DFT results

At the transition-state theory on r²SCAN+rVV10 level, the reaction O-AlEt2* → O-AlHEt* + CH2=CH2 (β-hydride elimination; following O-H* + AlEt3 → O-AlEt2* + C2H6; the grafted Al is bonded to one O and one OH of the surface) on silanol-terminated SiO₂(101) in the α-cristobalite structure, αOH = 4.9 OH/nm² (single silanols only) (periodic surface cell, 1.63 nm²) (remark: not checked against measurements) shows a log k (base 10, s⁻¹), 100 °C of -12.3, a log k (base 10, s⁻¹), 200 °C of -6.9, a log k (base 10, s⁻¹), 300 °C of -3.3 and a log k (base 10, s⁻¹), 400 °C of -0.8.

At the transition-state theory on rev-vdW-DF2//r²SCAN+rVV10 level, the reaction Cl* + H* → HCl(g) (recombinative desorption) at the two atoms of one dimer (Ge-Cl and Ge-H) on otherwise clean germanium(001)-2×1, strained by +1.5% in-plane (periodic surface cell, 2.64 nm²) (remark: r2SCAN+rVV10 missed its lab check on barriers; the products lie above the transition state) shows a log k (base 10, s⁻¹), 300 °C of 1.5, a log k (base 10, s⁻¹), 400 °C of 3.2 and a log k (base 10, s⁻¹), 500 °C of 4.5.